DFT results

## Pb3SBr4 [P2_1/m]
r2SCAN+rVV10 results
E_f: -0.96 eV atom⁻¹

## Pt3Co [P-6m2]
r2SCAN results
shortest Co–Pt bond length: 2.60 Å
nearest-neighbour spacing d(Pt–Pt): 2.73 Å

## RhCo2Sc6 [Immm]
r2SCAN results
single-crystal elastic constant C11: 148 GPa
single-crystal elastic constant C12: 64.2 GPa
single-crystal elastic constant C13: 51.0 GPa
single-crystal elastic constant C22: 130 GPa
single-crystal elastic constant C23: 63.7 GPa
single-crystal elastic constant C33: 144 GPa

## UCs2Br4F2 [C2/m]
r2SCAN+U results
average Bader charge of Cs: 0.88 e
average Bader charge of U: 2.51 e
average Bader charge of Br: -0.71 e
average Bader charge of F: -0.71 e

## Bi3SbSe6 [P2_1/m]
r2SCAN+rVV10 results
single-crystal elastic constant C44: 2.6 GPa
single-crystal elastic constant C55: 16.1 GPa
single-crystal elastic constant C66: 21.8 GPa
single-crystal elastic constant C15: 4.1 GPa
single-crystal elastic constant C25: 4.8 GPa
single-crystal elastic constant C35: -4.0 GPa

## ZnRh2Co [P4/mmm]
r2SCAN results
average Bader charge of Co: 0.50 e
average Bader charge of Rh: -0.46 e
average Bader charge of Zn: 0.42 e

## Sc2SiSb [Cmcm]
r2SCAN results
E_f: -0.90 eV atom⁻¹

## Al3Hf5 [P6_3/mcm]
r2SCAN results
volume scaling exponent of the magnetic moment: -0.25
bulk modulus B: 117 GPa

## CsRb2K(TeO3)2 [P321]
r2SCAN results
shortest Te–O bond length: 1.86 Å
shortest K–O bond length: 2.72 Å
shortest Rb–O bond length: 2.98 Å
shortest Cs–O bond length: 3.11 Å

## BeAgRbBr4 [P2_1/m]
r2SCAN+rVV10 results
shortest Be–Br bond length: 2.17 Å
shortest Ag–Br bond length: 2.66 Å
shortest Rb–Br bond length: 3.38 Å

## BeLuCsSe3 [Cmcm]
r2SCAN+rVV10 results
energy offset between the first and second valence bands: 0.07 eV

## Y3CS2 [Immm]
r2SCAN results
average Bader volume of Y: 14.7 Å3
average Bader volume of C: 22.0 Å3
average Bader volume of S: 26.2 Å3